Simulation summary

LiNaS [P4/nmm]
functional: r2SCAN with spin-orbit coupling
E_inv (r2SCAN, negative for inverted bands): 3.92 eV

Sb4Te3 [R-3m]
functional: r2SCAN with spin-orbit coupling
E_inv (r2SCAN, negative for inverted bands): -1.09 eV

As2Au2CaSr [Pnnm]
functional: r2SCAN with spin-orbit coupling
E_inv (r2SCAN, negative for inverted bands): -0.80 eV

BaGeLi2 [Pmmn]
functional: r2SCAN with spin-orbit coupling
E_inv (r2SCAN, negative for inverted bands): 0.66 eV

SSb4Tl2 [R-3m]
functional: r2SCAN with spin-orbit coupling
E_inv (r2SCAN, negative for inverted bands): -1.12 eV